Calculated properties

alpha-Ti<sub>2</sub>O<sub>3</sub>
functional: BEEF-vdW
remark: doubtful: the average over energy may be far from the value at the Fermi level itself, and can even change the other way
DOS within ~0.4 eV of E<sub>F</sub>: 0.600 states/eV per atom

tetragonal RuRhNiAl<sub>3</sub> (space group P4mm, no. 99), Cd<sub>Al</sub> center (next to 6 Al, 4 Ni and 4 Ru), 1 in 12
functional: HISS
DOS within ~0.4 eV of E<sub>F</sub>: 0.189 states/eV per atom

hexagonal Mg<sub>3</sub>Ir<sub>2</sub>RhIn<sub>3</sub> (space group P-62m, no. 189), In<sub>Ir</sub><sup>0</sup> center, 27-atom cell
functional: TM
DOS within ~0.4 eV of E<sub>F</sub>: 0.456 states/eV per atom

TiSiGe (space group Pm)
functional: GGA-PBEsol
remark: doubtful: the average over energy may be far from the value at the Fermi level itself, and can even change the other way
DOS within ~0.4 eV of E<sub>F</sub>: 0.318 states/eV per atom